Calculated properties

formula; symmetry; case; functional; computed electronic band gap [eV]; experiment
W₂B(101) surface; I4/mcm, No. 140; 5.4 Å thick layer; LDA; 0.00; bulk W2B (I4/mcm): band gap 0 eV (a metal, no gap)
BiPO₄(001) surface; Cmcm, No. 63; 3.6 Å thick layer; HSE06@PBE; 4.53; bulk BiPO4 (phase not stated): band gap 4.2 eV (approximate value)